Calculated properties

low-density a-InGaZnO4 (ρ = 5.24 g/cm³), O atom (bonded to 1 In, 1 Ga and 1 Zn at 1.82 to 2.05 Å) (the higher in coupling of 2 such), quenched sample no. 5, free of defects; LAK on r2SCAN geometries (remark: such values missed their lab check; a learned potential made the glass); quadrupole coupling C_Q of ¹⁷O: 5.02 MHz